First-principles data

[G₀W₀@r2SCAN, before the exciton] Na3Ba3GaAs4 in P63mc: theoretical band gap by G0W0, before the exciton = 1.22 eV